DFT results

compound; case; functional; remark; ground-state intrinsic atomic orbital charge q_IAO of Zr [e]
interface model of orthorhombic Hf0.5Zr0.5O2(100) on a-SiO2; "Zr atom (bonded to 1 N at 2.02 Å and 7 O at 2.12 to 2.54 Å; bonded to the added N; 1.4 Å into the orthorhombic Hf0.5Zr0.5O2 from the interface) at an O vacancy with added N (charge +1; 0.6 Å into the orthorhombic Hf0.5Zr0.5O2 from the interface) in a stack"; hybrid DFT (HSE06); "one small model of the interface; the alloy is an ordered stand-in; includes a wider rearrangement of the stack"; 1.54
a-ZrO2-coated a-SiO2; "Zr atom (bonded to 7 O at 1.96 to 2.46 Å; 2.7 Å from the defect's centre; 0.9 Å into the amorphous ZrO2 from the interface) at an O vacancy (charge +2; 2.8 Å into the amorphous ZrO2 from the interface) in a stack"; hybrid DFT (HSE06); "one small model of the interface; includes a wider rearrangement of the stack; atoms move off their sites"; 1.66